crystal & symmetry & case & lab value & method & remark & result \\
\hline
Hf$_2$Zr$_4$RuSn$_2$ & Amm2 & - & - & GGA-PBEsol & - & density 9.334 g/cm^3; mean nearest-neighbour distance 2.835 Å; unit-cell parameter a 3.416 Å; lattice parameter b 13.81 Å; c-axis lattice parameter 7.996 Å; average distance from the Ru site to its 6 nearest neighbors 2.643 Å \\
Mg2Mn2S3Te & Cm & spins parallel & - & DFT-LDA & - & highest spin moment of any atom 4.538 μ_B \\
VFeCoGa & F-43m & +1.6% uniaxial strain along [001] & - & r2SCAN meta-GGA & doubtful & V/N 11.7 Å³ per atom \\
Mn$_2$CoN & P$\bar{6}$m2 & - & - & r2SCAN meta-GGA & doubtful: the run may have ended in a false, metastable or unconverged electronic or spin state & density 8.093 g/cm^3; mean nearest-neighbour distance 2.080 Å; unit-cell parameter a 2.582 Å; c-axis lattice parameter 6.497 Å; average distance from the Co site to its 12 nearest neighbors 2.540 Å \\
Cs$_2$KRuC$_6$N$_6$ & Fm$\bar{3}$m & - & - & GGA-PBEsol & - & V/N 25.5 Å³ per atom \\
L12 Pt$_3$In & Pm$\bar{3}$m & - & - & GGA-PBEsol & - & density of states within about 0.2 eV of the Fermi energy 0.746 states/eV per atom; ⟨v$_F$⟩ 3.977 10⁵ m/s \\
calcium gallium sulfide & I4/m & - & CaGa2S4 (orthorhombic, Fddd): band gap 4.2 eV & HSE06 hybrid DFT & - & calculated direct gap E$_g$,dir 4.086 eV \\
Li2ZnGeSe4 & Pmn21 & - & - & PET-OMAD-S (machine-learned potential) & - & G$_H$ 14.29 GPa; VRH Young's modulus 37.96 GPa; ν$_{VRH}$ 0.328; speed of sound (longitudinal, polycrystalline) 3.625 km/s; aggregate shear-wave velocity V$_S$ 1.835 km/s; Debye temperature from elastic constants 215.8 K \\